Simulation summary

LuSAt [Pmmn] / r2SCAN+rVV10 / energy above hull: 0.0 meV/atom / density: 6.88 g/cm³ / formation energy with spin-orbit coupling: -1.799 eV/atom
CaSn(PO4)2 [C2/m] / r2SCAN shifted to the HSE06 gap / refractive index at long wavelengths: 1.66 / electronic permittivity: 2.76 / refractive index at 589 nm: 1.67 / birefringence at long wavelengths: 0.048 / birefringence at 589 nm: 0.050 / Abbe number: 66